[RPBE//r²SCAN+rVV10] CoO (100) surface, no adsorbates, reaction Co* + MoF6(g) → [1 Mo in Co's place, with 4 F adsorbed]* + CoF2(g) at a top Co atom (originally bonded to 5 O), 1.42 nm² cell (remark: not checked against measurements; its electronic state is in doubt; the new atom lies far from the old one's site): ΔE_rxn of the conversion = -0.89 eV
[ωB97M-V//r²SCAN+rVV10] amorphous SiO2 (1.4 free OH per nm²), reaction Si* + 2 Ga(CH3)3(g) → [2 Ga in Si's place, with 2 CH3 adsorbed]* + Si(CH3)4(g) at a top Si atom (originally bonded to 4 O), 1.45 nm² cell (remark: not checked against measurements; a state may be metastable; another Si also takes a fifth neighbour, which the equation doesn't show; one patch of a glass that a learned potential made; the site is in a strained three-membered ring; the surface is metastable, as it has a lower form): ΔE_rxn of the conversion = -1.69 eV
[rev-vdW-DF2//r²SCAN+rVV10] bare rutile-phase TiO2(110) slab, reaction Ti* + 2 In(CH3)3(g) → [2 In in Ti's place, with 2 CH3 adsorbed]* + Ti(CH3)4(g) at a top Ti atom (originally bonded to 5 O), 1.15 nm² cell (remark: not checked against measurements; a state may be metastable; sensitive to the slab's thickness; the new atom lies far from the old one's site): ΔE_rxn of the conversion = 1.85 eV